DFT results

| formula | symmetry | system | theory | remark | result |
|---|---|---|---|---|---|
| CrCu4Se4 | I-42m | W incorporated on the Cr sublattice, site fraction 1/4 | DFT (PBEsol) | - | substitution energy 1.05 eV |
| BeCdHgTe3 | Cm | - | PET-MAD-S 1.6 (machine-learned potential) | - | formation energy -0.41 eV per atom |
| AgBGeO4(100) slab | I-4 | 4.9 Å thick film | optB86b-vdW | - | calculated smallest direct gap 2.419 eV |
| Ca2ZrO4 | Pbam | (100) surface, 8.5 Å film | r2SCAN+D3(BJ)-ATM | - | ionization potential 5.86 eV |
| AlNaP2Se6 | C2 | 2D sheet, 3L | HSE06+D3 | - | calculated band gap 2.99 eV |
| AgCu3O4 | Pmmm | - | hybrid DFT (HSE06) | doubtful: it includes the strain energy of another functional's geometry | formation energy -0.24 eV per atom |
| Al2CuAgTe4 | I-42m | - | HSEsol | - | calculated band gap 1.40 eV |
| HfPd3Te7Se | P3m1 | Ni substituting for Pd (site 3 of 3), 1 in 9 | hybrid DFT (HSE06) | - | density of states within about 0.4 eV of the Fermi level 0.344 states/eV per atom |
| BaIrO3 | C2/c | La substituting for Ba (10-fold site), 1 in 6 | vdW-DF2 | doubtful: it includes the strain energy of another functional's geometry | substitution energy -1.61 eV |
| Fe4Rh5Cu | P4/mmm | (101) surface, 8.8 Å film | DFT (r2SCAN) | - | mean distance to the nearest neighbour 2.492 Å; distance between the film's outermost nuclei 7.978 Å; shortest distance between two atoms 2.415 Å |
| CdSbO2Cl | P21/m | (010) surface, 10.0 Å film | hybrid DFT (HSE06) | - | calculated band gap 3.59 eV |
| Sn2NiPd(10-10) slab | P-3m1 | 13.9 Å thick film | DFT (PBEsol) | - | density of states within about 0.2 eV of the Fermi level 0.521 states/eV per atom |
| Pd5Y2SiGe | P4mm | - | MS-PBEl | doubtful: it includes the strain energy of another functional's geometry | energy of mixing from Y2Pd5Si2 and Y2Pd5Ge2 in the P4/mmm structure 0.795 meV/atom |
| Mg2CuTeO6 | P1 | - | r2SCAN-L | - | calculated widest gap near the Fermi level 0.814 eV; calculated gap between filled and empty levels 0.814 eV |
| AcOH(10-10) slab | R-3m | 6.0 Å thick film | DFT (LDA) | - | calculated smallest direct gap 1.463 eV |
| AlGa2Pd4Sc | R-3m | - | DFT (r2SCAN) | - | density of states within about 0.2 eV of the Fermi level 0.397 states/eV per atom |